BiRhBr6 in C2, freestanding sheet, 2 layers by LDA -> valence band maximum below the vacuum level 6.39 eV
TaAlN2(11-20) in P3m1, 4.7 Å film by HSE06 -> valence band maximum below the vacuum level 3.41 eV
Hf2VSnS8 in P2/m, freestanding sheet, 1 layer by HSE06+D3(BJ) -> valence band maximum below the vacuum level 6.88 eV
HgZnSeTe(11-20) in P3m1, 4.3 Å film by PBEsol -> valence band maximum below the vacuum level 5.54 eV
HgGeSe(010) in P21/m, 5.9 Å film by HSE06 -> valence band maximum below the vacuum level 4.91 eV
CsSrBr3(11-20) in R3c, 12.5 Å film by SCAN+rVV10 -> valence band maximum below the vacuum level 6.80 eV
MgSnO2 in Pmm2, sheet, 1 layer by r²SCAN+rVV10 (remark: doubtful) -> valence band maximum below the vacuum level 4.71 eV
Hf2ZrS3Se3 in P31m, freestanding sheet, 1 layer by mTASK (remark: doubtful) -> valence band maximum below the vacuum level 6.25 eV
B5P2AsSb2 in R3m, (11-20) surface, 3.4 Å film by HSE06 -> valence band maximum below the vacuum level 5.88 eV
Ga3TeSeS, Al substituting for Ga (next to 1 Ga, 1 S and 2 Te) in a sheet, 5.56% Al by MVS (remark: doubtful) -> valence band maximum below the vacuum level 5.93 eV
Mn2CoO6 in C2/m, freestanding sheet, 2 layers by HSEsol (remark: not the ground state) -> valence band maximum below the vacuum level 9.47 eV
CaSn2Bi2(0001) in R-3m, 8.9 Å film by r²SCAN -> valence band maximum below the vacuum level 4.03 eV
In2AsBi(110) in I-42d, 9.2 Å film by r²SCAN+D3(BJ) -> valence band maximum below the vacuum level 4.68 eV
BiNbO4(010) in C2/c, 11.2 Å film by LDA -> valence band maximum below the vacuum level 7.68 eV
MgPb2SnSe4(010) in C2/m, 4.2 Å film by PBEsol -> valence band maximum below the vacuum level 4.89 eV
Pb2SSe in Fmmm, (010) surface, 15.0 Å film by PBEsol -> valence band maximum below the vacuum level 4.40 eV
MoTe2, freestanding sheet by PBEsol -> valence band maximum below the vacuum level 4.93 eV
HgZn3Se4(11-20) in P3m1, 10.1 Å film by N12 -> valence band maximum below the vacuum level 5.30 eV
ZnAlPS(11-20) in R3m, 5.7 Å film by mTASK -> valence band maximum below the vacuum level 5.85 eV
LuSbI6 in C2, freestanding sheet, 3 layers by rVV10 -> valence band maximum below the vacuum level 6.22 eV
Pb2CdSnTe4(11-20) in R3m, 4.5 Å film by HSE06 -> valence band maximum below the vacuum level 5.26 eV
LiNbO3-type MgTiO3 in R3c, (11-20) surface, 10.1 Å film by HSE06 -> valence band maximum below the vacuum level 8.03 eV
CaO2 in Immm, (001) surface, 13.7 Å film by LDA -> valence band maximum below the vacuum level 4.14 eV
CsPbAs in R3m, (010) surface, 10.9 Å film by r²SCAN -> valence band maximum below the vacuum level 3.11 eV
RbLiGeF6(11-20) in P312, 10.4 Å film by PBEsol+D3 -> valence band maximum below the vacuum level 6.82 eV
RhAsS(010) in Pca21, 5.8 Å film by HSE06 -> valence band maximum below the vacuum level 5.32 eV
SrMoO4 in Cmcm, (100) surface, 7.6 Å film by HSE12 -> valence band maximum below the vacuum level 8.86 eV
BaAgP(11-20) in P63/mmc, 11.1 Å film by r²SCAN -> valence band maximum below the vacuum level 3.43 eV
LaAt3, freestanding sheet by HSE06 -> valence band maximum below the vacuum level 6.10 eV
AgAs2 in P21/c, (100) surface, 11.7 Å film by PBEsol -> valence band maximum below the vacuum level 4.36 eV
vacancy-ordered double perovskite Cs2TeCl6(111), 18.1 Å film by r²SCAN -> valence band maximum below the vacuum level 6.20 eV
BaSI in C2/m, (010) surface, 12.7 Å film by r²SCAN -> valence band maximum below the vacuum level 4.62 eV